HSE06-D3(BJ)//r2SCAN+rVV10 run on amorphous SiO₂ with 4.1 OH/nm², reaction O-H* + SiMe3(NMe2) → O-SiMe3* + HNMe2 (first ligand exchange), surface supercell of 1.45 nm² (remark: r2SCAN+rVV10 missed its lab check on barriers; a barrierless path may exist; a higher saddle may lie on the way; one patch of a glass that a learned potential made; the saddle covers only a later part of the step; the saddle covers only part of the step) finished: reverse barrier from the adsorbed products = 0.92 eV
HSE06 run on interstitial O atom in the vicinity of the a-ZrO₂/a-Al₂O₃ interface, a-Al₂O₃ side, 4.9 Å from interface 1, nearest neighbors 2 Al and 1 O (q = +2), 4 Al (q = -2) (remark: one site in one model; this method missed its lab check) finished: isotropic 17O hyperfine parameter at the most spin-polarized atom in charge state +1 = -50.8 MHz
HISS run on gallium mononitride, Ga-site vacancy next to a S atom occupying a N lattice site (V_Ga–S_N), total magnetic moment 3 μB for q = +1 and 2 μB for q = 0, metastable configuration at q = 0 (remark: the spin is unsure; such values missed their lab check) finished: luminescence band width at 0 K for capture of an electron by the defect with charge +1 = 0.44 eV, PL band width W(0 K) for hole capture by the 0 state = 0.43 eV
r²SCAN run on substitutional Li on the W site in amorphous W₃₆Si₁₄N₅₀, averaged over sites (remark: not checked against measurements; a learned potential made the glass; the glass settled further at some sites) finished: substitutional formation energy referenced to bulk Li and bulk W = -1.29 eV
r2SCAN+rVV10 run on non-crystalline InGaZnO₄, one Ar atom, at the transition state in the bottleneck of one simulation cell, centered 0.75 Å from the nearest atom of the unperturbed glass, shortest contact Ar···In 2.70 Å (remark: a learned potential made the glass; bonds of the glass change; the gas only turns or shifts at the saddle; a lower path may be missing) finished: Bader topological charge of Ar = -0.03 e, greatest distance moved by any atom of the glass = 2.21 angstrom, glass-network distortion energy ΔE_dist = 3.47 eV, residual strain energy after gas removal = 1.82 eV
RPBE run on titanium disilicide (P6₂22), C40-type, sheared along [1̄21̄0] on the (0001) plane, remaining stresses relaxed to zero (remark: not checked against measurements; in r2SCAN an instability sets in before the peak) finished: engineering shear strain γ at the ideal shear strength = 26.7 %
r2SCAN+rVV10 run on unsupported 6-cation-layer (111) slab cleaved from ferroelectric o-ZrO₂ (Pca21), P ∥ c, 1 OH⁻ (positive face) and 1 H⁺ (negative face) per 46 Å² cell, with 1 Sr in place of Zr and 1 missing O, dopants in the −P face's outermost cation layer (remark: not checked against measurements; includes a lasting rearrangement of the host; sensitive to the arrangement of H; the k-mesh can miss a band edge) finished: ionisation energy EI on the P+ side = 6.53 eV, IE of the P⁻ face = 5.30 eV, P+ surface electron affinity = 2.58 eV, electron affinity (negative polarization face) = 1.36 eV, calculated band gap (counting any surface states) = 3.94 eV
RPBE run on normal Si–N bond at the polar-face nitrided SiO₂/4H-SiC interfaces, 1.6 Å into the amorphous SiO2 from interface 1, the Si face, (0001), of 4H-SiC against nitrided SiO2, total charge 0, reaction: Si-N + H2O → Si-OH + H-N (remark: one path at one site in one model; may include a change elsewhere in the stack; not checked against measurements) finished: initial-state energy, EIS, with the lone neutral site and H₂O in the gas phase as the energy zero = 0.29 eV, relative energy of the transition state (zero: separated neutral site and H₂O gas molecule) = 1.81 eV, final-state energy on the reaction path, measured from the unreacted neutral site and isolated H₂O = 0.92 eV
r²SCAN run on germanium (Fd3̄m), interstitial F at the perfect screw dislocation, Burgers vector 1/2⟨110⟩, line along ⟨110⟩, core structure: glide set, reconstructed with a double period, one defect per 16.1 Å of line (remark: this method missed its lab check in Si) finished: binding energy to the dislocation in charge state -1 (positive = attractive) = 0.54 eV
HSE06 on r2SCAN geometries run on amorphous indium gallium zinc oxide with an atomic ratio of In:Ga:Zn = 1:3:6, H atom (neighbours Ga at 1.55 Å (which has 3 O); nearest O at 2.40 and 2.58 Å) at an O vacancy holding one H (charge 0; as H on metal; the missing O was bonded to 2 Ga and 1 Zn; nearest metals Ga at 1.7 Å, Zn at 2.0 Å, Ga at 2.3 Å, Zn at 3.2 Å and Ga at 3.3 Å) (remark: not checked against measurements; a learned potential made the glass; this form is never the stable one in HSE06) finished: isotropic part of the ¹H hyperfine tensor = 2.7 MHz, principal hyperfine parameter Aii of ¹H (smallest in magnitude) = 1.5 MHz, ¹H hyperfine coupling tensor principal component (intermediate in magnitude) = 1.8 MHz, principal hyperfine parameter Aii of ¹H (largest in magnitude) = 4.7 MHz
G0W0@ωB97X-D3(BJ)//ωB97X-D3(BJ) run on gaseous TeCl(SMe), name: chloro(methanethiolato)tellurium finished: ionisation energy of occupied level 1, counted from the highest, degenerate levels grouped = 8.5 eV
HSE06 run on hafnium zirconate (Pc), interstitial H next to an Y atom occupying a Zr lattice site (Hᵢ–Y_Zr), polar orthorhombic phase, Hf and Zr in alternate (001) planes, charge +1, spin 1/2, about C1 symmetry, nucleus: Zr with 7 O at 2.07 to 2.20 Å and 1 H at 2.43 Å, 3.2 Å from the atom with the most spin (remark: a lower, rearranged state exists; the isotropic part is numerically unsure by about 3 MHz; the isotropic part lacks core polarization) finished: ⁹¹Zr isotropic hyperfine coupling constant = 3.02 MHz
HSE06 run on cubic yttrium sesquioxide, Ge atom occupying an Y lattice site next to a Ca atom occupying an Y lattice site (Ge_Y–Ca_Y), charge +1, spin 1/2, on the Y site with 6 O at a mean 2.28 Å and the Y site with 6 O at a mean 2.28 Å, about C1 symmetry, nucleus: O with 4 Y at 2.20 to 2.36 Å, 2.75 Å from the atom with the most spin finished: ¹⁷O HFC principal value Aii (lowest in magnitude) = -2.47 MHz, oxygen-17 hyperfine interaction tensor eigenvalue with the middle absolute value = -2.61 MHz, ¹⁷O principal hyperfine coupling constant (largest in magnitude) = -34.7 MHz, core-polarization contribution to the ¹⁷O isotropic hyperfine coupling constant = 9.03 MHz
r2SCAN+rVV10//rev-vdW-DF2 run on CHCHCCHCH₂CHC* + O* -> CCHCH₂CHCCHC* + OH* on Pt (111) (remark: not checked against measurements) finished: reaction energy for separately adsorbed reactants and products = 0.22 eV
harmonic transition-state theory on optB88-vdW//rev-vdW-DF2 run on dissociation of adsorbed CH₃Cl into adsorbed CH₃ and Cl on Cu(111) (remark: the same calculation in rev-vdW-DF2 missed its lab check on barriers) finished: lg(k_fwd/s⁻¹) at 200 °C = 6.1, lg(k_fwd/s⁻¹) at 300 °C = 7.4, lg(k_fwd/s⁻¹) at 400 °C = 8.4, 300 °C reverse rate constant per site at unit coverages, log10(k/s⁻¹) = 1.6, common logarithm of the reaction probability per molecule striking the surface from the gas at 300 °C = -4.2
r²SCAN run on Hf₀.₇₅Zr₀.₂₅O₂ in the tetragonal P42/nmc phase with 3.12% titanium substitution on the cation sublattice, stress-free, Hf₂₃Zr₈TiO₆₄ SQS supercell, one configuration (remark: not checked against measurements) finished: pseudocubic short-axis length = 5.062 angstrom, intermediate pseudocubic lattice parameter = 5.063 angstrom, length of the longest pseudocubic cell edge = 5.210 angstrom
r2SCAN-D4//ωB97X-D3(BJ) run on reaction of HfF₄ with H₂O₂ to form Hf(OOH)F₃ and HF in the gas phase (remark: the same calculation in ωB97M-V missed its lab check on transition metals' reaction enthalpies) finished: H(products) − H(reactants) at 298 K = 27.1 kJ mol⁻¹
r2SCAN+rVV10 run on hydroxylated hexagonal La2O3(0001), with 10.0 OH per nm², reaction O-Zr(C5H5)(NMe2)2* + H2O → O-Zr(C5H5)(NMe2)(OH)* + HNMe2 (co-reactant's ligand exchange; following O-H* + ZrCp(NMe2)3 → O-Zr(C5H5)(NMe2)2* + HNMe2; the grafted Zr is bonded to one O and one OH of the surface), 1.20 nm² cell finished: formed Zr-O bond length in the final state (FS) = 2.13 angstrom
transition-state theory with Eckart tunneling on ωB97M-V//ωB97X-D3(BJ) run on gas-phase protolysis MoHCp(CO)3 + HCl → MoHCl(CO)3 + CpH (remark: this method missed its lab check on rates) finished: log₁₀ reaction probability per collision (100 °C, high-pressure limit) = -25.6, log₁₀ reaction probability per collision (200 °C, high-pressure limit) = -21.0, log₁₀ reaction probability per collision (300 °C, high-pressure limit) = -18.0, log₁₀ reaction probability per collision (400 °C, high-pressure limit) = -15.8
r2SCAN+rVV10 run on polar orthorhombic (Pca21) Hf0.5Zr0.5O2 with Sr on 3.12% of the cation sites and compensating vacancies on 1.56% of the O sites, (001) film at +1% biaxial strain, one quasi-random Zr16Hf15SrO63 cell, uniform polarization reversal with oxygen crossing the cation planes, through Pbcm (remark: this method missed its lab check; real films switch at far lower fields) finished: intrinsic coercive field from max. dE/dP along the path, forward switching = 16.4 MV/cm, intrinsic coercive field for backward switching, from the steepest slope of the energy path = 16.4 MV/cm
HSE06 on r2SCAN geometries run on cubic SrTiO3 (Pm-3m) with Y on 12.5% of the Sr sites (2.1×10²¹ cm⁻³), periodic array of neutral dopants, at the undoped r2SCAN lattice, no spin-orbit coupling (remark: not checked against measurements; forms that distort the whole host were lower) finished: EF − E_CBM of the pure host at equal electron concentration with a homogeneous compensating background charge = 0.262 eV
PBEsol on HSE06 geometries run on monoclinic HfO2 (P21/c), Sn on Hf's site next to Zr on Hf's site, charge -1, spin 1/2, about C1 symmetry, nucleus: Zr with 7 O at 2.02 to 2.27 Å, part of the defect, 3.87 Å from the atom with the most spin (remark: this charge is never the stable one; the isotropic part is numerically unsure by about 3 MHz; the isotropic part lacks core polarization) finished: ⁹¹Zr isotropic hyperfine coupling constant = -0.17 MHz
transition-state theory on PBEsol with r2SCAN+rVV10's prefactor run on a single Zr adatom on Os(0001) (remark: the same calculation in r2SCAN+rVV10 missed its lab check on barriers) finished: per-path rate constant for hopping in the lowest-barrier direction at 25 °C = 240000 s⁻¹, per-path rate constant for hopping in the lowest-barrier direction at 100 °C = 6.2e+06 s⁻¹, per-path rate constant for hopping in the lowest-barrier direction at 250 °C = 2.5e+08 s⁻¹, per-path rate constant for hopping in the lowest-barrier direction at 400 °C = 2e+09 s⁻¹
HSE06 run on monoclinic ZrO2 (P21/c), Co on Zr's site, charge +1, spin 2, about C1 symmetry, nucleus: Zr with 7 O at 2.04 to 2.28 Å, 3.15 Å from the atom with the most spin (remark: not checked against measurements; a lower, rearranged state exists; the ground state is unsure) finished: CQ(⁹¹Zr) = -26.8 MHz, EFG asymmetry parameter η = 0.55
PBE0-D3(BJ)//ωB97X-D3(BJ) run on gas-phase dissociative ionization e⁻ + La(NH2)(OEt)2 → La(OEt)2⁺ + NH2 + 2 e⁻ (remark: not checked against measurements) finished: thermodynamic threshold (T = 0 K) = 8.46 eV
ωB97M-V/C-PCM//B3LYP-D4 run on attack of H₃PO₄(aq) that breaks the Si–N bond of Si(NH₂)₂(OH)-NHSiH₃ (a cluster representing silicon nitride), no further explicit waters, etchant at 1 mol/L, associative path (remark: this method missed its lab check) finished: ΔG(isolated reactants → Si–N cleavage TS4) at 25 °C = -19.6 kJ mol⁻¹, Gibbs free energy change from the separated reactants to the product complex at 25 °C = -48.8 kJ mol⁻¹
r²SCAN run on carborundum (P6₃mc), Mg on Si's site at the Si core of the basal 30° Shockley partial, 4H polytype, Burgers vector 1/3⟨1-100⟩, line along ⟨11-20⟩, glide plane (0001), core structure: glide set, with its core atoms paired along the line, one defect per 12.3 Å of line finished: nearest-neighbour distance of Mg in the bulk, charge state -2 = 2.08 angstrom, Löwdin charge of Mg in the bulk, charge state -2 = 1.58 e
PBEsol at r2SCAN's lattice run on magnesium monoxide, F atom occupying an O lattice site next to a B atom occupying a Mg lattice site (F_O–B_Mg), Cs geometry, charge q = +2 finished: ⟨d(B–O)⟩ over 3 O neighbors of the defect B = 1.411 angstrom, ⟨d(F–Mg)⟩ over 3 Mg neighbors of the defect F = 2.115 angstrom
rev-vdW-DF2 run on elementary step Al(CH₃)₂Cl* → Al(CH₃)₂* + Cl* on NiAl(110) (Al/Ni termination, CH₃ precoverage 7.5 nm⁻²), A = 0.94 nm² (remark: this method puts whole depositions too far uphill; an adsorbed state may be short-lived; the layer rearranges into a higher form than its reference, and a lower one may exist; the layer has a lower arrangement that the search missed) finished: reaction energy for separately adsorbed reactants and products = 0.00 eV
HSE06 on r2SCAN geometries run on amorphous indium gallium zinc oxide with an atomic ratio of In:Ga:Zn = 1:1:4, Zn atom (bonded to 4 O; 3.33 Å from the defect) at an O vacancy (charge +2; the missing O was bonded to 2 In and 2 Zn; nearest metals Zn at 2.2 Å, Zn at 2.2 Å, Ga at 2.7 Å, In at 2.8 Å and In at 2.9 Å) (remark: such values missed their lab check; a learned potential made the glass) finished: C_Q(⁶⁷Zn) = 25.4 MHz
r²SCAN run on amorphous In-Ga oxide (In:Ga = 2:1), In atom (bonded to 5 O; 3.69 Å from the defect) at interstitial H (charge -1; as H on metal; nearest metals In at 1.8 Å, In at 1.8 Å, Ga at 3.0 Å, Ga at 3.1 Å and In at 3.3 Å) (remark: such values missed their lab check, which had only other elements; a learned potential made the glass; usually not the lowest form at this charge) finished: ¹¹⁵In nuclear quadrupole coupling constant (C_Q) = 173 MHz, EFG asymmetry parameter η = 0.80
rev-vdW-DF2 run on H–P bond cleavage in adsorbed PH, leaving H* and P*, on Ni₂Al₃(101̄1) with Al termination (remark: this method missed its lab check) finished: Ea from the adsorbed reactant = 0.28 eV